Computed values

formula & symmetry & case & functional & remark & E$_{surf}$ [J/m²] \\
\hline
Co2PdNi2 & R-3m & (10-11) surface, 8.8 Å film & TM & doubtful: it includes the strain energy of another functional's geometry & 2.6 \\
Pd$_{2}$Ni(110) surface & Immm & t$_{film}$ = 10.8 Å & PET-OMat-S (machine-learned potential) & - & 1.4 \\
Sc$_{3}$As$_{2}$S(010) surface & Immm & t$_{film}$ = 10.7 Å & SevenNet-l3i5 (machine-learned potential) & - & 0.5 \\
Cd3Zn2S2Te3 & R3m & (11-20) surface, 6.4 Å film & r²SCAN & - & 0.3 \\